A (1 1 0)-oriented surface of Pt₃Ag₂ [I4/mmm] (slab thickness = 7.8 Å) was studied in HSE, where its E_vac − E_F equals 5.0 eV.
Within GGA-PBEsol, a (112̄0)-oriented surface of Hf₄SnC₂Se [P6̄m2] (slab thickness = 6.7 Å) is found to have an E_vac − E_F of 3.7 eV.
A (10-10) film of RhIn₂ (film thickness ~13 Å) was studied in vdW-DF-cx, where its E_vac − E_F equals 4.3 eV.
Within r2SCAN+SOC, a (0001)-oriented surface of In₂Te [P3̄m1] (slab thickness = 16.6 Å) is found to have an E_vac − E_F of 3.7 eV.